1. Rb₃SbTe₃ (R3m, no. 160): GGA-PBEsol (remark: without LO-TO splitting) top optical phonon 165 cm⁻¹
2. ordered CuBr₀.₅I₀.₅ (P4₂cm, no. 101): LDA (remark: doubtful) mean electron mass 0.89 electron masses
3. InGa3PAs3 (R3m), +1% uniaxial strain along [1-100]: r²SCAN energy relative to the unstrained cell 0.801 meV/atom, uniaxial stress, positive in tension 1.091 GPa
4. PSiW₂ (P4mm, no. 99): GGA-PBEsol (remark: without LO-TO splitting) top optical phonon 379 cm⁻¹
5. MoRh₂Zn (P4/mmm, no. 123): vdW-DF2 bulk modulus 161 GPa
6. Ga₃Ta₂Zn (R-3m, no. 166): HSE06 density of states within about 0.2 eV of the Fermi level 0.164 states/eV per atom
7. Ga₂GeIn (P4/mmm, no. 123): HSE06 (remark: without LO-TO splitting) top optical phonon 138 cm⁻¹
8. Sr3SnSe4 (Pm-3m): PET-OMAD-S (machine-learned potential) (remark: doubtful: the cell and its end members may not have kept one structure) energy of mixing from SnSe and SrSe in the Fm-3m structure 2.239 meV/atom